First-principles data

Crystal; Symmetry; Case; Method; Result
Ba₂NbO₆Sc; P4/mmm; ε_[110] = +1%, uniaxial; SevenNet-0 (machine-learned potential); "energy relative to the unstrained structure 0.963 meV/atom; σ_uniaxial (tensile > 0) 2.125 GPa"
beta-MnO2; P42/mnm; -0.5% biaxial strain in the (001) plane; PET-OMat-S (machine-learned potential); "energy relative to the unstrained structure 0.514 meV/atom; mean in-plane stress (negative in compression) -1.690 GPa"